Crystal & Space group & System & Functional & Remark & Formation energy [eV] \\
\hline
CsCl-type CsI & - & neutral I vacancy, in the cesium-rich limit, using a cell of 32 atoms & SevenNet-l3i5+D3(BJ) (machine-learned potential) & - & -1.46 \\
Al2SeS & R3m & neutral Se-on-S antisite (site 2 of 2), 32-atom cell, from the pure elements & PBE+D3(BJ) & - & 0.50 \\
tetragonal Ba2 Nb1 O6 Zr1 & P4/mmm & neutral O vacancy (next to 1 Nb and 1 Zr), 30-atom simulation cell, with respect to the elemental phases & r2SCAN & - & 6.81 \\
triclinic Al4 In2 N1 P5 & P1 & neutral Al vacancy (site 3 of 4), 24-atom simulation cell, with respect to the elemental phases & WC & doubtful: it includes the strain energy of another functional's geometry & 2.89 \\
trigonal Al1 Ga1 N3 Sc1 & P3m1 & neutral Ga vacancy, 24-atom simulation cell, with respect to the elemental phases & PET-OMat-S (machine-learned potential) & - & 5.14 \\
orthorhombic Al12 Co1 Ru1 & Amm2 & neutral Al vacancy (next to 10 Al and 1 Ru), 28-atom simulation cell, with respect to the elemental phases & PBE & - & 0.11 \\
NaV3O8 & P21/m & neutral O interstitial, 48-atom cell, from the pure elements & PW91 & doubtful: it includes the strain energy of another functional's geometry & 0.97 \\
rhombohedral As1 In4 N1 P2 & R3m & neutral P-on-N antisite defect, 32-atom simulation cell, with respect to the elemental phases & PBE & doubtful & -1.73 \\
LiNbO3-type MgSiO$_3$ & - & neutral Si vacancy, 40-atom simulation cell, with respect to the elemental phases & LDA & doubtful: it includes the strain energy of another functional's geometry & 14.30 \\
monoclinic C1 Ge3 & P2/m & neutral C vacancy, in the germanium-rich limit, using a cell of 32 atoms & SevenNet-l3i5 (machine-learned potential) & doubtful: it relaxed to a cell whose proportions differ from the given one's by over 8% & 0.28 \\
In6P5Sb & P1 & neutral In vacancy (site 2 of 6), 36-atom cell, from the pure elements & r2SCAN & doubtful: it includes the strain energy of another functional's geometry & 2.61 \\
hexagonal Ba1 O9 Si3 Ti1 & P$\bar{6}$c2 & neutral Ba self-interstitial, 28-atom simulation cell, with respect to the elemental phases & PBEsol & doubtful: it includes the strain energy of another functional's geometry & 0.26 \\
tetragonal B1 Cu2 Ga1 Se4 & I$\bar{4}$ & neutral Se self-interstitial, 32-atom simulation cell, with respect to the elemental phases & PBEsol & - & 2.48 \\
Ba3Sr3GaBiO2 & P-4m2 & neutral Sr vacancy (12-fold site), 30-atom cell, from the pure elements & BLYP & doubtful: it includes the strain energy of another functional's geometry & 0.13 \\
rhombohedral C4 Hf3 Nb1 & R$\bar{3}$m & neutral Hf vacancy (site 2 of 2), 32-atom simulation cell, with respect to the elemental phases & PET-MAD-S 1.6 (machine-learned potential) & - & 8.98 \\
CdZnSSe & P3m1 & neutral Cd interstitial, under +1% of biaxial strain in the (0001) plane (on the ordered crystal's own axes), 36-atom cell, from the pure elements & PET-OMAD-S+D3(BJ) (machine-learned potential) & - & 2.01 \\